First-principles data

[DD-RSH-CAM] Si2CN4 [Aea2], fluorine in an interstitial position (F_i) (remark: a lower state may be missing; the guest may have taken a host atom's site; this method missed its lab check): (0/-) CTL above the VBM = 2.77 eV, (0/-) CTL below the CBM = 4.70 eV
[transition-state theory on HSE06-D3(BJ)//r2SCAN+rVV10] amorphous SiO2 with 4.1 OH per nm², MoO2Cl2 adsorbed on a full inhibitor layer of pivalic acid (bound by tBuCOOH + OH* → C5H9O2* + H2O; 2.8 per nm²), less one molecule per cell,, 1.45 nm² cell, gas at 10 Pa (remark: not checked against measurements; one patch of a glass that a learned potential made; the slab has a lower form; with estimated vibrations): log10 θeq of the intact molecule at 400 °C, neglecting reactions = -8.0
[LDA] wurtzite Al0.83Sc0.17N with La on 16.7% of the cation sites, stress-free, one quasi-random Al32Sc8La8N48 cell (remark: the same calculation in r2SCAN+rVV10 missed its lab check): εxx^∞ (x ⊥ c) = 6.08, extraordinary component of the high-frequency dielectric tensor, E ∥ c = 6.15
[r2SCAN+rVV10] a 3-atom Ir cluster on bare Si0.5Ge0.5(100), with buckled dimers (p(2×2)), lowest form found, including any reaction with the surface (remark: this method missed its lab check; an atom lies within the surface; it reacts with the surface, and a lower structure may well be missing): binding energy per atom relative to isolated adatoms (positive = bound) = 1.04 eV, formation energy per atom with respect to bulk metal = 0.23 eV, average binding energy per atom of the supported cluster, free-atom reference (positive = bound) = 7.35 eV
[harmonic transition-state theory on RPBE//rev-vdW-DF2] the reaction Ir(EtCp)(cod)* → Ir(cyclo[CCH2CH2CHCHCH2CH2CH])(EtCp)* + H* on Si-terminated IrSi(011) (axes b < a < c), cod: 1,5-cyclooctadiene (remark: the barrier may be too low, as DFT didn't follow the whole path; the barrier may be far too high, as the path may not begin at the reactant's lowest pose): log10 of the reverse rate constant in s⁻¹ at 300 °C, per site at unit coverages = 10.3, log10 of the reaction probability per incident gas molecule at 300 °C = -12.3
[HSE06 on r2SCAN geometries] amorphous oxide of In and Zn in the atomic ratio 1:1, O atom (bonded to 2 In and 2 Zn; 3.89 Å from the defect) at interstitial H (charge +1; as a hydroxyl; nearest metals In at 2.5 Å, In at 2.7 Å, In at 2.7 Å, Zn at 2.8 Å and Zn at 2.9 Å) (remark: such values missed their lab check; a learned potential made the glass; includes a lasting rearrangement of the glass): ¹⁷O NMR quadrupolar coupling parameter C_Q = 0.91 MHz
[rev-vdW-DF2] CH2CHC/CoSi(100) adsorption system (Co/Si-terminated, 9.4 SiCl/nm² preadsorbed), slab area 1.17 × 10⁻¹⁴ cm² per cell (remark: the layer rearranges into a higher form than its reference, and a lower one may exist): d(C_ads–Si_surf), shortest = 1.84 Å, d(C_ads–Co_surf), shortest = 2.16 Å, maximum C–C bond distance in the adsorbate = 1.47 Å, C-H bond length of the adsorbed species = 1.09 Å
[r2SCAN+rVV10//rev-vdW-DF2] H2 adsorbed on the Rh(111) surface precovered with 7.9 × 10^14 O atoms/cm², slab area 1.01 × 10⁻¹⁴ cm² per cell (remark: the same calculation in rev-vdW-DF2 missed its lab check on clean surfaces; it may split as it lands; the slab's lower magnetic state isn't used; it binds differently on the clean surface): weakening of adsorption relative to the clean surface (positive if weaker) = 0.57 eV
[a collision-limit estimate on CCSD(T)//PBE0-D3(BJ)] gas-phase reaction CuCp(NCMe) → CuCp + MeCN, NCMe: acetonitrile (remark: not checked against measurements): log10 of an upper bound on the high-pressure rate constant in s⁻¹ at 200 °C = -0.2, log10 of an upper bound on the high-pressure rate constant in s⁻¹ at 300 °C = 2.9, log10 of an upper bound on the high-pressure rate constant in s⁻¹ at 400 °C = 5.1
[r2SCAN+rVV10] non-crystalline MgSiO3, reaction Si-O + NH3 → Si-NH2 + H-O of one molecule with one Si-O bond, at one 1.56 Å bond picked for a low transition state and for a low product, with the attacked Si bonded to 4 O, and the leaving O to 1 Si and 1 Mg at an angle of 135° to the bond (remark: this method missed its lab check on reaction energies; a learned potential made the glass; other bonds change too; the search is unsure in glasses with a metal; the attacked bond doesn't fully break): energy of the product minus that of the free molecule plus the empty glass = -0.15 eV
[HSE06] zinc-blende GaAs, carbon in an interstitial position (C_i), charge 0, spin 1, about Cs symmetry, nucleus: Ga with 1 C at 1.97 Å and 3 As at 2.43 to 2.54 Å, 1.97 Å from the atom with the most spin, the lower in isotropic coupling's size of 2 such (remark: the isotropic part lacks core polarization): ⁶⁹Ga isotropic hyperfine coupling = 73.2 MHz, Ga-69 dipolar hyperfine constant A_dip (A∥ = A_iso + 2A_dip) = 3.97 MHz
[r2SCAN+rVV10] unsupported (001) nanosheet comprising 6 cationic layers of m-Hf0.5Zr0.5O2 (P21/c), alternating planes of hafnium and zirconium, 2 by 1 cell, pristine surfaces (remark: not checked against measurements): mean d(M–O_2c) on the higher-E_vac face = 1.97 Å, mean atoms-in-molecules (AIM) charge per O atom bonded to 2 cations at the face whose vacuum level lies higher = -1.22 e, mean d(M–O_3c) on the higher-E_vac face = 2.11 Å, mean atoms-in-molecules (AIM) charge per O atom bonded to 3 cations at the face whose vacuum level lies higher = -1.33 e, mean d(M–O_4c) on the higher-E_vac face = 2.23 Å, mean atoms-in-molecules (AIM) charge per O atom bonded to 4 cations at the face whose vacuum level lies higher = -1.38 e